Calculated properties

* orthorhombic NiCo3Si8 in Cmmm: SevenNet-0 (machine-learned potential) formation energy per atom -0.46 eV atom⁻¹
* wurtzite zinc monosulfide, started as wurtzite: GGA-PBEsol formation energy per atom -0.81 eV atom⁻¹ [experiment: ZnS (sphalerite, F-43m): formation enthalpy -202.9 kJ/mol (298 K)]
* trigonal Ag2ZnSiH8 in P3m1: PET-MAD-S 1.6 (machine-learned potential) formation energy per atom 0.40 eV atom⁻¹
* Co2ReGa in Fm-3m: DFT-LDA (remark: doubtful) formation energy per atom 0.08 eV atom⁻¹